Simulation summary

InMoO₄ in P2₁/c, monoclinic, T = 600 K by r2SCAN+U -> 50% quantile of the κ_L-weighted phonon frequency distribution 66 cm^-1, 90% quantile of the κ_L-weighted phonon frequency distribution 229 cm^-1
Ca₂MnO₆Ti in I4/m, tetragonal by r2SCAN+U (remark: has imaginary modes; without LO-TO splitting) -> highest-frequency Γ mode without LO–TO splitting 829 cm^-1
BaPd₂S₄ in P2₁/m, monoclinic by r2SCAN meta-GGA -> RMS displacement per Cartesian direction of S atoms at 0 K 5.2 pm, RMS displacement per Cartesian direction of S atoms at 300 K 10.3 pm, RMS displacement per Cartesian direction of Pd atoms at 0 K 3.8 pm, RMS displacement per Cartesian direction of Pd atoms at 300 K 9.4 pm, RMS displacement per Cartesian direction of Ba atoms at 0 K 4.3 pm, RMS displacement per Cartesian direction of Ba atoms at 300 K 11.9 pm
orthorhombic O₃SnSr in Pnma, orthorhombic, Sr 3d5/2 core-level photoemission by HSE06 hybrid DFT -> binding energy relative to the valence band maximum 129.27 eV